Computed values

When CoMo2 (Fmmm) is calculated with vdW-DF-cx, the compression modulus is 280 GPa.

We ran EAM (force field) on bcc Ti and found that its compression modulus is 113 GPa. Experimentally, it has a bulk modulus of 89.6 GPa (β, adiabatic, just above the transformation temperature to the β-phase).

When Ta2TiN3 (I4/mmm, tetragonal) is calculated with PET-MAD-S 1.6 (machine-learned potential), the compression modulus is 266 GPa.

When GaBP2 (R3m, rhombohedral) is calculated with PET-OMat-S (machine-learned potential), the compression modulus is 104 GPa.

When CuAu-ordered InAlAs2 (P-4m2) is calculated with PBEsol, the compression modulus is 64 GPa.

When beta-HgS (F-43m, cubic) (in the unit cell of CdS) is calculated with PBE, the compression modulus is 63 GPa. Measurements on unstrained HgS (α (cinnabar), P3121) find a bulk modulus of 19.4 GPa (298 K).

We ran PET-OMat-S (machine-learned potential) on CrMoN2 (Pmm2) and found that its compression modulus is 351 GPa.

We ran LDA on Te (Pm-3m, cubic) and found that its compression modulus is 62 GPa. Experimentally, Te (trigonal, P3121) has a bulk modulus of 22 GPa.

When PbMo6Se4S4 (P-1, triclinic) is calculated with PET-OMat-S (machine-learned potential), the compression modulus is 52 GPa.

When LiBiO3 (R-3c) is calculated with SevenNet-0+D3(BJ) (machine-learned potential), the compression modulus is 102 GPa.

We ran MACE-MPA-0 (machine-learned potential) on Co2CuNi (Cmmm) and found that its compression modulus is 200 GPa.

When α-Sn is calculated with PET-OMAD-S (machine-learned potential), the compression modulus is 42 GPa. As measured, it has a bulk modulus of 42.5 GPa (semiconducting form).

When ordered Mg0.5Cd0.25Zn0.25O (P3m1, trigonal) is calculated with PBEsol, the compression modulus is 120 GPa.

When galena (PbS) (Fm-3m, cubic) is calculated with optB88-vdW, the compression modulus is 52 GPa. Measurements on it find a bulk modulus of 62 GPa (298 K, adiabatic).

When β-AlCo is calculated with r2SCAN, the compression modulus is 200 GPa. Experimentally, it has a bulk modulus of 162 GPa (CsCl type).

When Ga4TeSe2S (P3m1) is calculated with PBE+D3(BJ), the compression modulus is 31 GPa.

We ran PBE on Co2NCl (P-4m2, tetragonal) and found that its compression modulus is 104 GPa.

We ran PBE on ordered InSb0.5P0.5 (P-4m2, tetragonal) and found that its compression modulus is 46 GPa.

We ran PBEsol on CuPd3 (Pmmm, orthorhombic) and found that its compression modulus is 197 GPa.

We ran PET-OMat-S (machine-learned potential) on ordered LiI0.5Br0.5 (P4/mmm, tetragonal) and found that its compression modulus is 21 GPa.

When TiMgGeO5 (Amm2, orthorhombic) is calculated with PBEsol, the compression modulus is 170 GPa.

We ran PBEsol on CdSnSb2 (I-42d) and found that its compression modulus is 43 GPa.

We ran PET-OMat-S (machine-learned potential) on NiTi2S2Se2 (Cm) and found that its compression modulus is 80 GPa.

When InSc6B2Sb (P4/mmm, tetragonal) is calculated with PET-OMAD-S (machine-learned potential), the compression modulus is 82 GPa.